[PET-MAD-S 1.6 (machine-learned potential)] K₂CuNbS₄ (Fddd), (100) face, 5.5-Å-thick slab: specific surface energy = 1.0 J/m²
[r2SCAN] LaOH (R-3m), (11-20) face, 10.0-Å-thick slab: specific surface energy = 0.9 J/m²
[HSE12] Sc₄PdGa₃ (P4/mmm), (110) face, 4.7-Å-thick slab (remark: doubtful: it includes the strain energy of another functional's geometry): specific surface energy = 1.3 J/m²
[r2SCAN] Ba₂Sr₂Zn (I4/mmm), (001) face, 13.4-Å-thick slab: specific surface energy = 0.4 J/m²
[SevenNet-l3i5 (machine-learned potential)] NbIr5Ga4 (P4/mmm), (110) surface, 6.2 Å film: specific surface energy = 1.7 J/m²
[HSE06] ScAg₈ (I4/mmm), (110) face, 6.1-Å-thick slab (remark: doubtful: it includes the strain energy of another functional's geometry): specific surface energy = 0.8 J/m²
[PET-OMAD-S (machine-learned potential)] Ba₄PI₅ (C2/m), (100) face, 10.1-Å-thick slab: specific surface energy = 0.1 J/m²
[r2SCAN+SOC] Ge₄S₂SeTe (R3m), (11-20) face, 3.9-Å-thick slab (remark: doubtful: it includes the strain energy of another functional's geometry): specific surface energy = 0.2 J/m²
[PET-OMAD-S (machine-learned potential)] Nb₈In (I4/mmm), (100) face, 9.8-Å-thick slab: specific surface energy = 2.5 J/m²
[SevenNet-0 (machine-learned potential)] Ti2VGe2 (P4/mbm), (100) surface, 13.1 Å film: specific surface energy = 2.1 J/m²
[HSE06] Y₆Rh₅Ga (Immm), (001) face, 21.7-Å-thick slab (remark: doubtful: it includes the strain energy of another functional's geometry): specific surface energy = 1.3 J/m²
[HSE06] Hf₂Ga₂Al (Fdd2), (100) face, 9.3-Å-thick slab (remark: doubtful: it includes the strain energy of another functional's geometry): specific surface energy = 1.8 J/m²
[LDA] PbSnSe2 (R-3m), (11-20) surface, 4.3 Å film (remark: doubtful: it includes the strain energy of another functional's geometry): specific surface energy = 0.3 J/m²
[MS-B86bl] Ca₃Mg₄Y₂ (P-3m1), (0001) face, 10.2-Å-thick slab (remark: doubtful: it includes the strain energy of another functional's geometry): specific surface energy = 0.5 J/m²
[PET-MAD-S 1.6 (machine-learned potential)] TaNbSn (I4mm), (100) surface, 12.3 Å film: specific surface energy = 2.3 J/m²
[SevenNet-0 (machine-learned potential)] Rh₅Zn (P4/mmm), (101) face, 5.2-Å-thick slab: specific surface energy = 1.7 J/m²
[r2SCAN] In2AlNAs2 (I-4m2), (100) surface, 5.9 Å film: specific surface energy = 0.8 J/m²
[PBEsol] BaIrRhSi2 (I-4m2), (100) surface, 8.2 Å film: specific surface energy = 1.5 J/m²
[r2SCAN] TiNbWAl (P4mm), (110) face, 11.5-Å-thick slab: specific surface energy = 2.4 J/m²
[r2SCAN+SOC] LuCuAs₂ (P4/nmm), (100) face, 3.8-Å-thick slab (remark: doubtful: it includes the strain energy of another functional's geometry): specific surface energy = 1.0 J/m²
[HSE06] dimolybdenum carbide (Pnnm), (010) face, 5.2-Å-thick slab (remark: doubtful: it includes the strain energy of another functional's geometry): specific surface energy = 3.3 J/m²
[PBEsol] CdBiSb (P3m1), (11-20) face, 12.8-Å-thick slab: specific surface energy = 0.5 J/m²
[LDA] MgAgZn2 (I-4m2), (100) surface, 6.1 Å film (remark: doubtful: it includes the strain energy of another functional's geometry): specific surface energy = 1.1 J/m²
[r2SCAN+SOC] Ag₄Cu₃Al (R3m), (11-20) face, 7.0-Å-thick slab (remark: doubtful: it includes the strain energy of another functional's geometry): specific surface energy = 1.1 J/m²
[SevenNet-0 (machine-learned potential)] Ru3Ir2NiAl2 (P4/mmm), (110) surface, 9.6 Å film: specific surface energy = 2.2 J/m²
[r2SCAN] ferropseudobrookite (iron dititanate), (001) face, 5.0-Å-thick slab: specific surface energy = 1.4 J/m²
[r2SCAN] ordered AlAs₀.₂₅Sb₀.₇₅ (P3m1), (11-20) face, 10.6-Å-thick slab: specific surface energy = 0.6 J/m²
[HSE06] AlBiS₂ (P2/c), (010) face, 10.5-Å-thick slab (remark: doubtful: it includes the strain energy of another functional's geometry): specific surface energy = 0.4 J/m²
[SevenNet-l3i5 (machine-learned potential)] Sr₂Sn₃O₈ (C2/m), (110) face, 11.1-Å-thick slab: specific surface energy = 0.9 J/m²
[BEEF-vdW] RhNiP (P4/nmm), (100) face, 3.5-Å-thick slab: specific surface energy = 1.6 J/m²
[r2SCAN+rVV10+SOC] Ti₃MoAl₂ (P-3m1), (10-10) face, 7.7-Å-thick slab (remark: doubtful: it includes the strain energy of another functional's geometry): specific surface energy = 2.6 J/m²
[r2SCAN] NbCo₃ (R-3m), (0001) face, 8.2-Å-thick slab: specific surface energy = 2.3 J/m²